DD-r²SCAN gives Pd on Ge's site in diamond-cubic Ge in Fd-3m (net spin 0 μB at charge 0 and 1 μB at charge -1) (remark: the spin is unsure; such values missed their lab check) an emission linewidth at 0 K for electron capture by the 0 charge state of 0.04 eV and a PL FWHM (0 K, hole capture, initial charge -1) of 0.06 eV. HSE06 on r²SCAN geometries gives interstitial Co in amorphous Al₃O₃N (net charge -1, Fermi energy at midgap, cell average over ground-state sites) (remark: not checked against measurements; a learned potential made the glass) a solution energy relative to a free Co atom of 0.83 eV.